First-principles data

Formula, Symmetry, System, Functional, Remark, Result
monoclinic Ga2O3, -, sulfur–gallium defect pair (S_O–Ga_i), HSE, -, total magnetic moment in charge state +1 0 μB
calcium manganese iridium germanide CaMnIrGe2, "I-4m2, No. 119", "(101) surface plane, terminated by half a plane of Ca over Mn", r²SCAN, -, vacuum work function 2.52 eV
L12 FePt3(111), "Pm-3m, No. 221", terminated by FePt3 over FePt3, r²SCAN, -, outward shift δz of outer Pt atoms with respect to mid-slab -0.01 Å; outward shift δz of outer Fe atoms with respect to mid-slab -0.09 Å
polar orthorhombic HfO2, "Pca2_1, No. 29", silicon–tantalum defect pair (Si_Hf–Ta_Hf), HSE, some electrons of Si_Hf–Ta_Hf(-6) may be the host's own; Si_Hf–Ta_Hf(-6) may not be converged; the host may rearrange around Si_Hf–Ta_Hf(-6), total magnetic moment in charge state -6 1 μB
zircon (ZrSiO4), -, aluminum–nitrogen defect pair (Al_Si–N_O), HSE, -, binding energy for Fermi level in the middle of the gap (positive means attraction) -0.88 eV; binding energy for Fermi level at the host's own trapped electron's level (positive means attraction) -0.88 eV; binding energy for neutral pair from neutral constituents (positive means attraction) 1.20 eV
rhombohedral LaAlO3, -, "Va_La migration, triply negative", RPA+ on r2SCAN's orbitals, "In 80 sites r2SCAN's value is 5.07 eV, so it may not be converged with the cell's size; not checked against measurements", E_mig for a single NN jump of 3.79 Å 5.25 eV
Cu2CdGeSe2S2(100), "C2, No. 5", "terminated by half a plane of Cu over SeS, from the bulk band edges", r²SCAN, -, valence band maximum below the vacuum level 4.88 eV
AgGaSiS4, "I-4, No. 82", "vacant silicon site (Va_Si), growth conditions most conducive to defect formation", r2SCAN with HSE06 band edges, further charges may be stable, charge-state +2 formation energy (EF at the VB maximum) 0.80 eV; charge-state +1 formation energy (EF at the VB maximum) 1.57 eV; charge-state 0 formation energy (EF at the VB maximum) 2.16 eV; charge-state -1 formation energy (EF at the VB maximum) 4.46 eV; charge-state -2 formation energy (EF at the VB maximum) 6.45 eV; charge-state -3 formation energy (EF at the VB maximum) 9.42 eV